Crystal; System; Theory; Remark; Result
charge-compensated Sr-doped tetragonal ZrO₂ (P42/nmc) with Sr on 3.12% of cation sites and vacancies on 1.56% of O sites; polar-phase (001) in-plane lattice, ε∥ = -3%, this phase in its lowest-energy epitaxial orientation, single quasirandom Zr₃₁SrO₆₃ supercell; r²SCAN; the same calculation in r2SCAN+rVV10 missed its lab check; "mean static permittivity (at fixed strain) 45.7; static permittivity normal to the film (at fixed strain, with its fourfold axis along the film's normal) 20.1; lowest principal static permittivity (at fixed strain) 20.0; middle principal static permittivity (at fixed strain) 51.8; highest principal static permittivity (at fixed strain) 65.5"
polar orthorhombic (Pca21) ZrO2 with Al on 9.38% of the cation sites and V on 9.38% of the cation sites; stress-free, one quasi-random Zr26Al3V3O64 cell; r²SCAN; "the polar phase is strongly distorted; linear only in small fields"; "mean static permittivity (at fixed strain) 36.3; static permittivity along the long axis a (at fixed strain) 22.2; static permittivity along b (at fixed strain) 39.0; static permittivity along the polar axis c (at fixed strain) 47.8"